Task: estimate the rev-vdW-DF2 result for Ir(Me-amd)(CO)2 adsorbed on Ir(111) (Me-amd: N,N'-dimethylacetamidinate).
Answer: intramolecular C–O bond length of the adsorbed species 1.18 Å

Q: What does PBEsol on HSE06 geometries give for a vacancy of Ge next to interstitial O in diamond-cubic Ge (space group Fd-3m) (at the measured lattice, charge -1, spin 1/2, about Cs symmetry, nucleus: O with 2 Ge at 1.84 Å, part of the defect, 2.89 Å from the atom with the most spin) (remark: probably depends on the cell's size; sensitive to the k-mesh; rough, as it's sensitive to the k-mesh)?
A: The ¹⁷O Fermi contact term is -13.6 MHz and the b(¹⁷O) in A∥ = a + 2b is -1.83 MHz.

Task: estimate the r2SCAN+rVV10 result for the reaction Mo(C6H6)2 → Mo(C6H6)* + C6H6 at a full inhibitor layer of acetylacetone (enol) (bound by Hacac + NH2* → C5H7O2* + NH3; 3.4 per nm²), less one molecule per cell, on amorphous Si3N4 with 4.3 NH2 and 4.3 NH per nm² (1.16 nm² cell) (remark: not checked against measurements; a structure isn't fully relaxed; its edge-sharing tetrahedra may be unusually reactive; one patch of a glass that a learned potential made; the slab has a lower form).
Answer: reaction energy with the products still adsorbed, referenced to the separated reactants 1.32 eV

Task: estimate the r2SCAN+rVV10 result for single Hf atom on freestanding pristine monolayer 1T-TiS2 (remark: not checked against measurements; a lower state that displaces an atom of the sheet isn't counted).
Answer: energy barrier for passing through the monolayer from its lowest-energy site 1.65 eV

Task: estimate the r2SCAN result for a vanadium dopant on a Hf site in baddeleyite-type hafnium(IV) oxide (total magnetic moment 1 μB for q = 0 and 2 μB for q = -1) (remark: such energies were too low in their lab check).
Answer: vertical emission energy for radiative electron capture at charge state 0 1.47 eV and vertical photoionisation energy for electron release from charge state -1 3.45 eV

Task: estimate the HSE06 on r2SCAN geometries result for a Zn atom (neighbours O at 1.91, 1.97 and 1.99 Å; nearest metal In at 3.00 Å; 1.96 Å from the defect) at an O vacancy holding one H (charge 0; as H on metal; the missing O was bonded to 1 In, 1 Ga and 1 Zn; nearest metals In at 1.8 Å, Zn at 2.0 Å, Ga at 2.3 Å, In at 3.7 Å and Zn at 4.1 Å) in low-density a-InGaZnO4 (ρ = 4.75 g/cm³) (remark: not checked against measurements; a learned potential made the glass; the isotropic part lacks core polarization; this form is never the stable one in HSE06).
Answer: isotropic ⁶⁷Zn hyperfine coupling constant 80.2 MHz, ⁶⁷Zn hyperfine principal value (smallest in magnitude) 74.0 MHz, intermediate-magnitude ⁶⁷Zn A-tensor principal component 75.7 MHz and largest-magnitude principal value of the ⁶⁷Zn hyperfine tensor 91.1 MHz

Task: estimate the r2SCAN+rVV10 result for the band of the torsion of OH bonded to Hf (one mode per cell) at the reacting site after the step Hf-O-H* + SiH3(NiPr2) → Hf-O-SiH3* + HNiPr2 (earlier: HfCl4 binds at O-H and loses Cl as HCl, then H2O replaces the grafted group's Cl with OH, releasing HCl (three times)) on (101)-oriented alpha-cristobalite SiO2 with 4.9 Q3 Si-OH surface sites per nm² (1.6 nm² supercell) (remark: such values missed their lab check in r2SCAN+rVV10; the product may have lower forms; less sure, as it couples to atoms that were held).
Answer: harmonic frequency 423 cm-1 and ω_harm (D in place of H) 316 cm-1

Task: estimate the LAK + Landauer transport result for the Σ33 (441)[1-10] symmetric tilt grain boundary in rock-salt TiN (remark: the same calculation in r2SCAN missed its lab check on pure metals' clean boundaries).
Answer: specific resistance 0.717 fΩ m², average electron reflection coefficient 47.8 % and G/A (Landauer) 0.6674 ×10¹⁵ S/m²

Task: estimate the HSE06-D3//r2SCAN+rVV10 result for CHF3 adsorbed on chlorinated rutile TiO2(110), with 2.6 terminal Cl and 2.6 bridging Cl per nm² (coverage 0.87 per nm², intact) (remark: not checked against measurements; depends on the slab's thickness).
Answer: adsorption energy E_ads (negative = exothermic) -0.51 eV

Task: estimate the CCSD(T)//PBE0-D3(BJ) result for the gas-phase reaction Te(NH2)2 → Te(NH2) + NH2 (remark: not checked against measurements).
Answer: ΔH_diss(298 K) of the bond 230.8 kJ mol⁻¹

Q: What does r2SCAN+rVV10 give for the reaction SiH3* → SiH2* + H* (decomposition of an adsorbed fragment; the group's H moves to a surface Si atom that is two bonds from its site) at two neighbouring atoms of a step's edge (Si-SiH3 and bare Si) on otherwise hydrogen-covered (000-1) face of 4H-SiC with bilayer steps (surface cell area 2.62 nm²)?
A: The H-Si bond length of the newly formed bond in the product is 1.50 Å.

Q: What does r2SCAN give for an Sn atom inserted into amorphous W2N (relaxed from the largest voids, site-averaged) (remark: this method missed its lab check; a learned potential made the glass; a lower path may be missing; the glass settled further at some sites; single hops understate the barrier to diffusion)?
A: The migration barrier of the lowest-energy single hop, relative to its starting site is 3.02 eV and the saddle-point solution energy of the lowest-barrier hop vs. bulk Sn is 3.94 eV.

Q: What does optB88-vdW//rev-vdW-DF2 give for the bond scission of adsorbed WO(OH)Cl2 that gives WOCl2* and OH* on Si-terminated WSi2(112) with the tetragonal crystal structure (remark: the same calculation in rev-vdW-DF2 missed its lab check; the surface itself rearranges)?
A: The activation barrier relative to the adsorbed reactant is 0.14 eV.

Q: What does TASK on r2SCAN+rVV10 geometries give for the 2H polytype of MoSe2 (P63/mmc) with tantalum replacing 12.5% of the molybdenum (2.0×10²¹ dopant atoms per cm³) (ordered uncharged dopants in a bulk layered crystal, r2SCAN+rVV10-optimized lattice of the undoped material, spin-orbit effects ignored) (remark: not checked against measurements)?
A: The zone-folding-corrected Fermi velocity ratio v_F(doped)/v_F(undoped band) is 1.03, the retained spectral weight (unfolded band, Fermi surface) is 83 %, the proportion of the band's wavefunction weight on Ta sites at E = E_F is 6.7 % and the site-projected band weight at the Fermi surface (replaced atom, before doping) is 9.5 %.

Task: estimate the rev-vdW-DF2 in Quantum ESPRESSO on VASP's geometries result for a 0°-aligned HfSe2-on-ZrSe2 heterobilayer in the AbC AbC registry (sites labeled bottom to top, uppercase for anions and lowercase for cations, strained to the same lattice parameter) (remark: not checked against measurements).
Answer: electrostatic potential of the top vacuum region relative to the bottom one 54.4 mV

Q: What does ωB97M-V//ωB97X-D3(BJ) give for dissociative attachment (e + Ga(CF3) → CF3⁻ + Ga, gas phase) (remark: not checked against measurements)?
A: The thermochemical threshold at 0 K is 1.00 eV.

Task: estimate the HSE06 result for interstitial Na in 1T-HfS2 (space group P-3m1) (with the pure elements as reservoirs) (remark: a lower state may be missing; not checked against measurements).
Answer: defect formation energy with E_F halfway between the VBM and CBM -1.79 eV, stable charge state q at midgap E_F 1 e and charge-state +1 formation energy (E_F at the VB maximum) -2.71 eV

Task: estimate the r2SCAN+rVV10 result for one Au atom on free-standing monolayer 1H-MoS2 with two neighbouring empty S columns (at the transition state for passing through).
Answer: distance from the sheet's mid-plane 0.00 Å, Q_B(Au) -0.74 e, m_Hirshfeld(Au) 0.08 Bohr magnetons, M_tot 1 Bohr magnetons, minimum Au–Mo distance 2.42 Å and structural deformation energy of the sheet 3.51 eV

Q: What does r2SCAN give for nitrogen substituting for oxygen together with added hydrogen near the amorphous HfO2/amorphous In3GaZn2O8 interface (6.4 Å into the a-In3GaZn2O8 from interface 1) (remark: one site in one model; the passivant doesn't stay bonded at the defect; this method missed its lab check)?
A: The relaxed O-H bond length, charge +4 is 0.972 Å, the O-H stretch harmonic vibrational frequency in the +4 charge state is 3639 cm-1, the anharmonic O-H stretch wavenumber, charge state +4 is 3438 cm-1, the harmonic O-D bond-stretching wavenumber, charge state q = +4 is 2649 cm-1 and the anharmonic ν(O-D), q = +4 is 2543 cm-1.

Task: estimate the ωB97M-V//ωB97X-D3(BJ) result for the gas-phase ion-pair formation e⁻ + Ge(allyl)Me3 → GeMe3⁺ + allyl⁻ + e⁻ (remark: not checked against measurements).
Answer: thermochemical threshold at 0 K 8.53 eV

Task: estimate the PBE0-D3(BJ) on r2SCAN+rVV10 geometries result for the reaction Si-O + HCl → Si-Cl + H-O of one molecule with one Si-O bond in phosphosilicate glass with one P to eight Si (modelled as Si32P4O74) (at one 1.63 Å bond picked for a low product, with the attacked Si bonded to 4 O, and the leaving O to 2 Si at an angle of 137° to the bond) (remark: the glass is a bond-switching model; the starting state may be no true minimum).
Answer: calculated band gap E_g of the simulation cell (Γ point, pre-reactive complex) 7.91 eV

Task: estimate the HSE06 ΔSCF on r2SCAN geometries result for the (Vac_O–Vac_O) defect complex in romarchite (tin(II) oxide) (charge 0, atom: O with 4 Sn at 2.21 to 2.26 Å, 2.6 Å from the defect) (remark: such values missed their lab check).
Answer: O 1s core-level shift (CLS) referenced to the ideal bulk crystal -0.04 eV

Q: What does PBEsol give for Be-substituted polar orthorhombic Hf0.5Zr0.5O2 with Be on 9.38% of cation sites and 4.69% of the O sites vacant to compensate it (relaxed lattice parameters and positions (zero stress), one Zr15Hf14Be3O61 SQS, no configurational averaging) (remark: not checked against measurements)?
A: The cell parameter a is 5.223 Å, the unit-cell dimension along the b axis is 5.003 Å and the c lattice parameter is 5.069 Å.

Task: estimate the PBEsol ΔSCF on r2SCAN+rVV10 geometries result for a surface Zn atom (bonded to 2 O, and to 2 Cl of the adsorbate; 1.4 Å above the adsorbate-free surface's top heavy atom) beside the adsorbed product of the step HfCl3* → HfCl2* + Cl* (earlier: HfCl4 dissociates at its bond to Cl) on bare wurtzite ZnO(10-10) (coverage 0.75 per nm²) (remark: its lab check passed, but had no case like this; its calibration, in a metal, may not carry over; the product may have lower forms).
Answer: Zn 2p3/2 XPS binding energy referred to the vacuum level of the surface before adsorption and calibrated to a single measured peak 1027.37 eV

Task: estimate the r2SCAN+rVV10 result for a free-standing (0001) film of 6 cation layers cut from wurtzite (P63mc) AlN (2×2 cell, with 4 × (NH2⁻ added on the positive face and H⁺ added on the negative face) per 33 Å² cell) (remark: not checked against measurements).
Answer: percent change in the distance between cation planes 1 and 2 with respect to the bulk (counting from the positively polarized surface) 0.8 %, percent change in the distance between cation planes 2 and 3 with respect to the bulk (counting from the positively polarized surface) 1.1 %, percent change in the distance between cation planes 3 and 4 with respect to the bulk (counting from the positively polarized surface) 1.1 %, percent change in the distance between cation planes 4 and 5 with respect to the bulk (counting from the positively polarized surface) 1.1 % and percent change in the distance between cation planes 5 and 6 with respect to the bulk (counting from the positively polarized surface) 1.5 %

Task: estimate the rev-vdW-DF2//r2SCAN+rVV10 result for Cl2/hydroxylated bixbyite Y2O3(111), bridging OH density 3.1 nm⁻² (intact molecule, surface coverage 0.52 nm^-2) (remark: not checked against measurements; partly dissociated, with a bond stretched by over 18%).
Answer: adsorption energy E_ads (negative = exothermic) -1.20 eV

Task: estimate the optB88-vdW//rev-vdW-DF2 result for surface decomposition of HCO* to CH* + O* on the Al termination of Al3Ti(110) (remark: the same calculation in rev-vdW-DF2 missed its lab check).
Answer: activation barrier relative to the adsorbed reactant 0.09 eV

Task: estimate the ωB97M-V//ωB97X-D3(BJ) result for the gas-phase reaction Ru(C2H5)Cp(CO)2 + C6H5OH → Ru(OC6H5)(C2H5)(CO)2 + CpH (second reactant: a molecular model of a phenolic hydroxyl; surface modeled: an oxidised carbon mask, or a resist) (remark: not checked against measurements; the new group bends back onto the metal, which a surface may not allow).
Answer: molar reaction enthalpy Δ_rH at T = 298 K 147.4 kJ mol⁻¹, ΔG_rxn (100 °C, 1 bar) 148.9 kJ mol⁻¹, ΔG_rxn (200 °C, 1 bar) 149.5 kJ mol⁻¹, ΔG_rxn (300 °C, 1 bar) 150.2 kJ mol⁻¹ and ΔG_rxn (400 °C, 1 bar) 151.0 kJ mol⁻¹

Task: estimate the scalar-relativistic MP2 result for a two-atom system of uncharged Ge and Zr in free space (lowest electronic state found, head-on collision, vs. center-of-mass energy) (remark: not checked against measurements; less sure, as one determinant describes the pair poorly).
Answer: minimum interatomic separation R_min in a collision at 30 eV 1.371 Å

Q: What does r2SCAN give for TiSi2 (titanium disilicide) (space group No. 70) (C54 crystal, b axis shortest and c longest, stretched parallel to [010], all but the axial stress relaxed)?
A: The true tensile stress σ at ε = 1% is 3.14 GPa, the true tensile stress σ at ε = 2.5% is 7.42 GPa, the true tensile stress σ at ε = 5% is 13.5 GPa, the true tensile stress σ at ε = 7.5% is 18.5 GPa, the true tensile stress σ at ε = 10% is 22.4 GPa and the true tensile stress σ at ε = 12.5% is 25.4 GPa.

Task: estimate the optB88-vdW//rev-vdW-DF2 result for H–O bond scission of OH* to H* + O* over Pt(111) (remark: the same calculation in rev-vdW-DF2 missed its lab check).
Answer: activation barrier relative to the adsorbed reactant 1.01 eV

Q: What does ωB97M-V//ωB97X-D3(BJ) give for the gas-phase dissociative ionization e⁻ + SnMeEt → SnMe + C2H5⁺ + 2 e⁻ (remark: not checked against measurements)?
A: The thermochemical threshold at 0 K is 10.15 eV.